Computed values

Ba3Bi2TeO9 (P-3c1) / r2SCAN / strongest infrared line 422 cm-1 / strongest infrared line's intensity 3781 km/mol / total infrared intensity 16434 km/mol / highest polar longitudinal frequency 667 cm-1
Ga2Te5 (Cc) / r²SCAN+rVV10 and r²SCAN / strongest infrared line 53 cm-1 / strongest infrared line's intensity 836 km/mol / total infrared intensity 1639 km/mol / highest polar longitudinal frequency 250 cm-1
chalcopyrite AgAlTe2 / r²SCAN+rVV10 and r²SCAN / strongest infrared line 316 cm-1 / strongest infrared line's intensity 296 km/mol / total infrared intensity 842 km/mol / highest polar longitudinal frequency 333 cm-1
Mg(VO)2(PO4)2 (P21/c) / r²SCAN+U and HSE06 / strongest infrared line 811 cm-1 / strongest infrared line's intensity 3440 km/mol / total infrared intensity 16615 km/mol / highest polar longitudinal frequency 1214 cm-1